First-principles data

PBEsol on HSE06 geometries gives the Ag_Si-Hᵢ complex in elemental silicon (charge -1, spin 1/2, about Cs symmetry, nucleus: Si with 3 Si at 2.32 to 2.36 Å and 1 Ag at 2.46 Å, with the most spin, mean of 2 alike) (remark: not fully relaxed) a Voronoi spin population of the atom of 0.167 electrons.